compound	system	method	remark	result
amorphous In-Ga-Zn-O (In:Ga:Zn = 1:1:4)	Zn atom (bonded to 4 O at 1.93 to 2.05 Å), quenched sample no. 2, free of defects	HSE06 on r2SCAN geometries	such values missed their lab check; a learned potential made the glass	⁶⁷Zn quadrupole coupling C_Q (eQV_zz/h) -18.0 MHz
amorphous In-Ga-Zn oxide (In:Ga:Zn = 2:1:2)	Zn atom (bonded to 4 O at 1.90 to 2.12 Å), defect-free, quenched sample 2	LAK on r2SCAN geometries	such values missed their lab check; a learned potential made the glass	⁶⁷Zn quadrupole coupling C_Q (eQV_zz/h) -26.6 MHz
InGaZnO4 (amorphous, low density, 5.53 g/cm³)	Zn atom (bonded to 4 O; 3.11 Å from the defect) at an O vacancy (charge 0; the missing O was bonded to 1 In, 1 Ga and 1 Zn; nearest metals Ga at 1.6 Å, In at 1.8 Å, Zn at 1.9 Å, Zn at 3.1 Å and Zn at 3.1 Å)	HSE06 on r2SCAN geometries	such values missed their lab check; a learned potential made the glass; includes a lasting rearrangement of the glass	⁶⁷Zn quadrupole coupling C_Q (eQV_zz/h) -17.9 MHz
amorphous In-Ga-Zn-O (In:Ga:Zn = 1:2:1)	Zn atom (bonded to 4 O; to 5 O without the defect; 3.05 Å from the defect) at interstitial H (charge -1; as a hydroxyl; nearest metals Ga at 2.4 Å, In at 2.5 Å, Ga at 2.8 Å, Ga at 2.9 Å and In at 3.0 Å)	LAK on r2SCAN geometries	such values missed their lab check; a learned potential made the glass; it may ionize in a larger cell; metals trap two of the electrons, and in HSE06 such forms are almost never as stable as charge +1; includes a lasting rearrangement of the glass	⁶⁷Zn quadrupole coupling C_Q (eQV_zz/h) 30.3 MHz
amorphous In-Zn oxide (In:Zn = 1:1)	Zn atom (bonded to 5 O at 1.95 to 2.27 Å), defect-free, quenched sample 3	r²SCAN	such values missed their lab check; a learned potential made the glass; the sign means little, as η is near 1	⁶⁷Zn quadrupole coupling C_Q (eQV_zz/h) 19.1 MHz; electric field gradient asymmetry parameter 0.93
amorphous In-Zn mixed oxide with a molar In-to-Zn ratio of 1:3	Zn atom (bonded to 5 O; to 4 O without the defect; 3.34 Å from the defect) at an O vacancy (charge +2; the missing O was bonded to 2 In and 2 Zn; nearest metals In at 2.1 Å, Zn at 2.6 Å, Zn at 2.6 Å, In at 2.7 Å and Zn at 3.2 Å)	HSE06 on r2SCAN geometries	such values missed their lab check; a learned potential made the glass; includes a lasting rearrangement of the glass	⁶⁷Zn quadrupole coupling C_Q (eQV_zz/h) 30.7 MHz
amorphous In-Ga-Zn oxide (In:Ga:Zn = 2:2:1)	Zn atom (with a share of the trapped electrons; neighbours O at 1.98, 1.98 and 2.01 Å; nearest metal In at 2.62 Å; 5.42 Å from the defect) at interstitial H (charge -1; as a hydroxyl; nearest metals In at 2.6 Å, In at 2.8 Å, In at 2.9 Å, Ga at 3.0 Å and In at 3.1 Å)	LAK on r2SCAN geometries	such values missed their lab check; a learned potential made the glass; the structure isn't a minimum in HSE06; metals trap two of the electrons, and in HSE06 such forms are almost never as stable as charge +1; includes a lasting rearrangement of the glass	⁶⁷Zn quadrupole coupling C_Q (eQV_zz/h) 7.4 MHz; electric field gradient asymmetry parameter 0.78
amorphous In-Zn mixed oxide with a molar In-to-Zn ratio of 2:1	Zn atom (bonded to 5 O; 3.97 Å from the defect) at an O vacancy (charge 0; the missing O was bonded to 3 In; nearest metals In at 1.6 Å, In at 2.0 Å, In at 2.3 Å, In at 3.6 Å and In at 3.6 Å)	LAK on r2SCAN geometries	such values missed their lab check; a learned potential made the glass; it may ionize in a larger cell	⁶⁷Zn quadrupole coupling C_Q (eQV_zz/h) 11.1 MHz
amorphous In-Ga-Zn-O (In:Ga:Zn = 3:1:2)	Zn atom (bonded to 5 O; 3.74 Å from the defect) at an O vacancy (charge 0; the missing O was bonded to 3 In; nearest metals In at 1.8 Å, In at 1.8 Å, In at 2.1 Å, Ga at 3.6 Å and Zn at 3.7 Å)	HSE06 on r2SCAN geometries	such values missed their lab check; a learned potential made the glass	⁶⁷Zn quadrupole coupling C_Q (eQV_zz/h) 12.5 MHz
amorphous In-Ga-Zn-O (In:Ga:Zn = 5:1:3)	Zn atom (bonded to 3 O and 1 H; to 4 O without the defect; 1.80 Å from the defect) at an O vacancy holding one H (charge +1; as H on metal; the missing O was bonded to 1 Ga and 2 Zn; nearest metals Ga at 1.8 Å, Zn at 2.0 Å, Zn at 2.3 Å, Zn at 2.9 Å and Zn at 3.2 Å)	HSE06 on r2SCAN geometries	such values missed their lab check; a learned potential made the glass	⁶⁷Zn quadrupole coupling C_Q (eQV_zz/h) 22.0 MHz
amorphous Ga-Zn mixed oxide with a molar Ga-to-Zn ratio of 1:5	Zn atom (bonded to 4 O and 1 H; to 4 O without the defect; 2.16 Å from the defect) at interstitial H (charge -1; as H on metal; nearest metals Zn at 1.7 Å, Zn at 2.0 Å, Zn at 2.2 Å, Zn at 3.0 Å and Ga at 3.2 Å)	LAK on r2SCAN geometries	such values missed their lab check; a learned potential made the glass; usually not the lowest form at this charge	⁶⁷Zn quadrupole coupling C_Q (eQV_zz/h) 17.6 MHz
amorphous In-Ga-Zn-O (In:Ga:Zn = 5:1:6)	Zn atom (bonded to 4 O; 3.44 Å from the defect) at interstitial H (charge -1; as H on metal; nearest metals In at 1.8 Å, Zn at 2.2 Å, Zn at 2.5 Å, Zn at 3.2 Å and In at 3.3 Å)	LAK on r2SCAN geometries	such values missed their lab check; a learned potential made the glass; usually not the lowest form at this charge	⁶⁷Zn quadrupole coupling C_Q (eQV_zz/h) 40.5 MHz
amorphous In-Ga-Zn-O (In:Ga:Zn = 3:1:1)	Zn atom (bonded to 5 O; 3.14 Å from the defect) at an O vacancy holding one H (charge +1; as H on metal; the missing O was bonded to 2 In and 2 Zn; nearest metals Zn at 2.0 Å, In at 2.1 Å, In at 2.4 Å, Zn at 2.6 Å and Zn at 3.1 Å)	HSE06 on r2SCAN geometries	such values missed their lab check; a learned potential made the glass	⁶⁷Zn quadrupole coupling C_Q (eQV_zz/h) -29.4 MHz
amorphous In-Ga-Zn oxide (In:Ga:Zn = 1:1:2)	Zn atom (bonded to 4 O; 3.21 Å from the defect) at an O vacancy holding two H (charge +2; as one H on metal and a hydroxyl; the missing O was bonded to 3 In and 1 Zn; nearest metals Zn at 1.9 Å, In at 2.0 Å, In at 2.3 Å, In at 2.9 Å and Zn at 3.7 Å)	LAK on r2SCAN geometries	such values missed their lab check; a learned potential made the glass; the sign means little, as η is near 1	⁶⁷Zn quadrupole coupling C_Q (eQV_zz/h) 11.4 MHz
amorphous In-Ga-Zn-O (In:Ga:Zn = 1:3:6)	Zn atom (bonded to 4 O; 3.05 Å from the defect) at interstitial H (charge +1; as a hydroxyl; nearest metals Zn at 2.4 Å, Zn at 2.5 Å, Zn at 2.7 Å, Ga at 2.9 Å and In at 2.9 Å)	r²SCAN	such values missed their lab check; a learned potential made the glass	⁶⁷Zn quadrupole coupling C_Q (eQV_zz/h) -14.7 MHz; electric field gradient asymmetry parameter 0.06
amorphous Ga-Zn oxide (Ga:Zn = 1:2)	Zn atom (bonded to 4 O and 1 H; to 4 O without the defect; 2.23 Å from the defect) at interstitial H (charge -1; as H on metal; nearest metals Ga at 1.5 Å, Zn at 2.2 Å, Zn at 2.3 Å, Zn at 2.9 Å and Zn at 3.4 Å)	HSE06 on r2SCAN geometries	such values missed their lab check; a learned potential made the glass; usually not the lowest form at this charge	⁶⁷Zn quadrupole coupling C_Q (eQV_zz/h) -28.5 MHz